First-principles data

We ran DD-PBE0 on HSE06 geometries on the Nb-vacancy pair (Nb<sub>Hf</sub>–Vac<sub>O</sub>) in m-HfO<sub>2</sub> (charge -3, spin 1, on the O site with 3 Hf at a mean 2.08 Å, about C1 symmetry, nucleus: Hf with 7 O at 2.04 to 2.26 Å, 3.85 Å from the atom with the most spin) (remark: hardly checked against measurements for such a metal; the ground state is unsure; the isotropic part lacks core polarization) and found that its isotropic hyperfine coupling constant of ¹⁷⁷Hf is 4.89 MHz and its ¹⁷⁷Hf anisotropic hyperfine parameter b (A∥ = a + 2b) is 0.21 MHz.